Computed values

## MgBe2P2 (space group P-3m1), p-type carriers
HSE06+SOC results
peak thermoelectric power factor per relaxation time at 600 K for a thermopower magnitude of 100 μV/K or more: 22 ×10¹⁰ W/(m K² s)

## GaAl2As3 (space group Cc)
r2SCAN+SOC results
Seebeck coefficient S of the undoped material in its most conductive direction at 900 K: -252 μV K⁻¹
zero-doping Seebeck coefficient at 900 K in the second most conductive principal direction: -194 μV K⁻¹
Seebeck coefficient S of the undoped material at 900 K along the principal axis of lowest conductivity: -161 μV K⁻¹

## CaLaAl3O7 (space group P21), p-type carriers
r2SCAN+SOC results
remark: The holes are so heavy that they may hop rather than move in bands, which the calculation assumes
thermopower at room temperature for a doping level of 1e+18 cm⁻³: 716 μV K⁻¹
thermopower at room temperature for a doping level of 1e+19 cm⁻³: 518 μV K⁻¹
thermopower at room temperature for a doping level of 1e+20 cm⁻³: 321 μV K⁻¹
thermopower at room temperature for a doping level of 1e+21 cm⁻³: 138 μV K⁻¹

## MoO3 (space group Cmcm), electrons
HSE06+SOC results
thermopower at room temperature for a doping level of 1e+18 cm⁻³: -576 μV K⁻¹
thermopower at room temperature for a doping level of 1e+19 cm⁻³: -383 μV K⁻¹
thermopower at room temperature for a doping level of 1e+20 cm⁻³: -210 μV K⁻¹
thermopower at room temperature for a doping level of 1e+21 cm⁻³: -54 μV K⁻¹